DFT results

r2SCAN+U predicts that PdCu2K3F9 (P4/mmm, #123) has a largest local spin moment inside an integration sphere of 1.21 μB.
r²SCAN gives Ir2RhMg3YGd2 (Amm2, #38) a plasma frequency of 2.70 eV, an rms band velocity at the Fermi level of 3.74 ×10⁵ m/s, a bulk resistivity × electron mean free path of 28.3 ×10⁻¹⁶ Ω m², a minimum plasma frequency of 2.39 eV, a maximum plasma frequency of 3.13 eV and an electrical resistivity times electron mean free path (ρ·λ) for transport along the best axis of 21.8 ×10⁻¹⁶ Ω m².
r²SCAN predicts that Zn2Hf (P-62m, #189) has a L* value of 80, a CIELAB a* (+ red, − green) of -1, a CIE b* of 4 and a chroma in the CIE L*a*b* colour space of 4.
r²SCAN predicts that ZnMg2SrSi (I4mm, #107) has a bulk modulus of 49 GPa.
r2SCAN+rVV10 gives SiTe (P-3m1) a solar absorptance αs (opaque) of 49 %, a visible light transmission (VLT) through a 10 nm film of 16 %, a bandwidth of hyperbolic dispersion of 0.00 eV and an average imaginary part of the interband relative permittivity (800–2500 nm) of 18.
r²SCAN gives Fe8ScY3 (R3m, #160) a net spin moment of 1.2 μB/atom.
r2SCAN+rVV10 gives In2CaSe4 (Cmcm, #63) an electric field gradient (EFG) Vzz at calcium nuclei of 2.16 ×10²¹ V/m², an EFG asymmetry (Ca) of 0.48, an abs(CQ) for Ca of 2.13 MHz, a frequency of the uppermost Ca NQR line of 0.445 MHz, an electric field gradient (EFG) Vzz at indium nuclei of -12.0 ×10²¹ V/m² and an EFG asymmetry (In) of 0.04.
r2SCAN+rVV10 predicts that MgSr2Sb2 (Cmc21, #36) has an elastic stiffness constant C44 of 18.2 GPa, an elastic stiffness constant C55 of 29.7 GPa and an elastic stiffness constant C66 of 32.0 GPa.
r2SCAN+rVV10 gives C4H10CuIN2 (C2/m, #12) an energy above the hull (EAH) of 132 meV atom⁻¹, an atomization energy per atom of 4.02 eV per atom, a density ρ of 2.64 g/cm^3 and a DFT+SOC formation energy of -0.167 eV per atom.
r2SCAN+rVV10 predicts that FeSn2C6N6 (P-3, #147) has an electric field gradient (EFG) Vzz at iron nuclei of -0.78 ×10²¹ V/m², an EFG asymmetry (Fe) of 0.00, an electric field gradient (EFG) Vzz at tin nuclei of -24.0 ×10²¹ V/m², an EFG asymmetry (Sn) of 0.00, an electric field gradient (EFG) Vzz at carbon nuclei of -6.35 ×10²¹ V/m² and an EFG asymmetry (C) of 0.10.
r²SCAN gives Pd12Cr3V (P4/mmm, #123) a bulk modulus of 171 GPa.
r²SCAN gives PdMgSc2 (P4/mmm, #123) a number of electrons in occupied 3d states per Sc atom of 1.9, a DOS-weighted average of E − EF over occupied Sc 3d states of -1.66 eV, a number of electrons in occupied 4d states per Pd atom of 9.3 and a DOS-weighted average of E − EF over occupied Pd 4d states of -3.72 eV.